Computed values

rev-vdW-DF2 run on Hf(MeCp)2(CH3) adsorbed on Hf/N-terminated HfN(100) finished: net QTAIM charge on the adsorbate = -0.32 e, ΔΦ_ads at an area of 1.54 nm² per adsorbate = -0.39 eV, highest harmonic vibrational frequency of the adsorbate = 3184 cm⁻¹
r2SCAN+rVV10 run on EtOH adsorbed on GaAs(110), with one OH on each top Ga and one H on each top As, molecularly adsorbed at 0.74 per nm² (remark: the surface is metastable, as it has a lower form) finished: net atoms-in-molecules (Bader) charge on the adsorbate = 0.01 e, E_vac(after adsorption) − E_vac(before adsorption) = -0.08 eV
rev-vdW-DF2 run on NiCl2 adsorbate on the Ni/Si-terminated NiSi(111) slab with a pre-existing Si adlayer of 2.6 atoms nm⁻², 1.16 nm² of surface per periodic cell (remark: it may split as it lands) finished: net QTAIM charge on the adsorbate = -1.36 e, ΔWF on adsorption = 0.21 eV, highest harmonic vibrational frequency of the adsorbate = 286 cm⁻¹
r2SCAN+rVV10 run on CF4/hydroxylated wz-ZnO(0001) with a bridging OH coverage of 5.6 nm⁻², molecularly adsorbed at 0.92 per nm² (remark: the slab has an unscreened polarization field) finished: net atoms-in-molecules (Bader) charge on the adsorbate = -0.04 e, E_vac(after adsorption) − E_vac(before adsorption) = 0.02 eV